crystal, space group, system, theory, quadrupole coupling eQVzz/h of ¹¹B [MHz], field-gradient asymmetry η, net spin on the atom (in its Voronoi cell) [electrons], net s spin on the atom (in its PAW sphere) [electrons]
h-BN, P63/mmc, "C on N's site next to a vacancy of N, at the measured lattice, charge +1, spin 1/2, about Cs symmetry, nucleus: B with 2 N at 1.43 to 1.44 Å and 1 C at 1.51 Å, 1.51 Å from the atom with the most spin", HSE06, 4.18, 0.27, 0.027, -0.004